r2SCAN gives ZrTi4C5 (space group I4/m) an average volume per atom of 10.8 Å^3/atom. r2SCAN predicts that Ag2ZnSiTe4 (space group I-4, No. 82) has an average volume per atom of 29.9 Å^3/atom.